Cu substituting for Al at the (211) twin boundary in θ-CuAl2, 1.36 solute atoms per nm²
functional: DFT-r2SCAN
remark: may include another fault beside the boundary
minimum Cu-Al distance: 2.44 Å
minimum Cu-Cu distance: 2.47 Å
net atomic charge of the Cu solute from Bader analysis: -0.90 e
expansion normal to the boundary relative to the clean boundary: -0.03 Å